Computed values

Task: estimate the r²SCAN result for Fe<sub>2</sub>Pd<sub>3</sub>Zn (space group P4/mmm).
Answer: density 9.953 g/cm³, mean distance to the nearest neighbour 2.658 Å, lattice constant a 2.760 Å, lattice constant c 10.87 Å and mean distance from the Zn site to its 12 nearest neighbours 2.683 Å

Task: estimate the r²SCAN result for Rb<sub>5</sub>HBr<sub>3</sub>F (space group Cm).
Answer: density 3.279 g/cm³, mean distance to the nearest neighbour 3.071 Å, lattice constant a 15.39 Å, lattice constant b 4.525 Å, lattice constant c 11.35 Å and β of the conventional cell 118.4 °

Task: estimate the HSE06 result for Cs<sub>2</sub>BaSrBi<sub>2</sub> (space group P-4m2).
Answer: density 4.718 g/cm³, mean distance to the nearest neighbour 3.616 Å, mean distance from Sr to its 4 nearest neighbours 3.479 Å and mean distance from Ba to its 4 nearest neighbours 3.479 Å

Q: What does r²SCAN give for Sc<sub>4</sub>Ga<sub>3</sub>Si<sub>5</sub> (space group Cm)?
A: The density is 4.226 g/cm³, the mean distance to the nearest neighbour is 2.620 Å, the lattice constant a is 7.781 Å, the lattice constant b is 7.574 Å, the lattice constant c is 7.308 Å and the β of the conventional cell is 105.0 °.

Q: What does PBEsol give for Hf<sub>4</sub>RuAl (space group I422)?
A: The density is 12.20 g/cm³, the mean distance to the nearest neighbour is 2.749 Å, the lattice constant a is 6.580 Å, the lattice constant c is 5.293 Å and the mean distance from the Ru site to its 2 nearest neighbours is 2.647 Å.

Task: estimate the HSE06 result for Cu2FeCl4 (space group I-42m).
Answer: density 3.265 g/cm³, mean distance to the nearest neighbour 2.334 Å, lattice constant a 5.501 Å, lattice constant c 10.92 Å and mean distance from the Cl site to its 3 nearest neighbours 2.345 Å

Q: What does r²SCAN give for SrCaRh<sub>2</sub>Zn (space group Imm2)?
A: The density is 6.242 g/cm³, the mean distance to the nearest neighbour is 2.751 Å, the lattice constant a is 4.122 Å, the lattice constant b is 5.743 Å, the lattice constant c is 8.965 Å and the mean distance from the Rh site to its 10 nearest neighbours is 2.924 Å.

Q: What does r²SCAN give for LiNa<sub>2</sub>BiCl<sub>6</sub> (space group R3)?
A: The density is 3.128 g/cm³, the mean distance to the nearest neighbour is 2.646 Å, the lattice constant a is 6.883 Å, the lattice constant c is 18.42 Å and the mean distance from the Na site to its 6 nearest neighbours is 2.811 Å.